r²SCAN+rVV10 predicts that the ligand transfer F* + BF2Cl → Cl* + BF3, which hands Cl to a top La atom (originally bonded to 9 F) on LaF3(0001) (1.33 nm² cell) has a length of the new Cl-La bond in the product of 3.11 Å.